First-principles data

When Mg14FeSb (P-6m2, hexagonal) is calculated with r²SCAN, the density of states at the Fermi level with spin-orbit coupling is 0.40 per eV per atom.
We ran r2SCAN+U on Mn8PoO16 (P-1) and found that its density of states at the Fermi level with spin-orbit coupling is 0.09 per eV per atom.